Computed values

formula; space group; system; functional; result
2H-NbTe2; P63/mmc; atomically thin sheet, 1-layer; r²SCAN+rVV10; work function 5.18 eV
copper aluminum oxide CuAl2O4; Fddd; -; PBEsol+DMFT; "maximum PM-phase persistent d-shell moment 0.946 Bohr magnetons; maximum instantaneous local moment of a d shell 0.975 Bohr magnetons"